DFT results

[HSEsol] pyrochlore yttrium dititanate: magnetic moment per atom = 0.0 μ_B/atom
[PBEsol, harmonic] V3GeN (No. 63): softest optical mode frequency at q = 0 in GGA-PBEsol (negative if unstable) = 135 cm^-1, highest zone-centre vibrational frequency in PBEsol neglecting LO–TO splitting = 684 cm^-1, lowest phonon frequency at cell-doubling q-points (PBEsol, negative if imaginary) = -56 cm^-1, largest imaginary phonon frequency from PBEsol (shown as negative, 0 if none) = -56 cm^-1, maximum phonon frequency (PBEsol) = 685 cm^-1
[DFT (r2SCAN)] SrMg6Si2 (C2/m): ΔEf = -0.1 eV per atom
[r²SCAN+rVV10] Au8Sn3 (No. 12): magnetic moment per atom = 0.0 μ_B/atom
[hybrid DFT (HSE06)] Cu3CdNi4V16O48 (No. 5): ρ_calc = 3.64 g/cm3, energy above the convex hull of competing phases = 6 meV per atom
[r²SCANh] Ca7CdNb16O32 (Cm): magnetic moment per atom = 0.0 μ_B/atom
[DFT (r2SCAN)] TiAl8C7 (R-3m): bulk modulus B0 = 180 GPa
[r²SCAN+rVV10] NaSbI4 (No. 12): bulk modulus B0 = 13 GPa